At the DFT-PBEsol level, the band of the O-C stretch of CH3 bonded to O (the 3rd highest in wavenumber of 3 such; one mode per cell) at the reacting site after the step O-H* + Hf(OMe)4 → O-Hf(OMe)3* + MeOH on SiO₂(101) (α-cristobalite, 4.9 single silanols/nm²) (1.6 nm² cell) (remark: such values missed their lab check in r2SCAN+rVV10; the product may have lower forms) shows a harmonic vibrational wavenumber ν̃ of 1066 cm⁻¹.